Simulation summary

adsorbed layer of oxygen atoms on the Si termination of hexagonal-phase MoSi2(10-11), simulation cell of 1.07 nm² in the surface plane
functional: RPBE//rev-vdW-DF2
remark: not checked against measurements; the surface itself rearranges; at best metastable in rev-vdW-DF2; lies above a mixture of thinner and denser layers in rev-vdW-DF2; may be far too high, as forms that rebuild the surface were set aside
integral formation energy per adsorbate at 16.9 nm⁻², referred to gaseous O2: -3.04 eV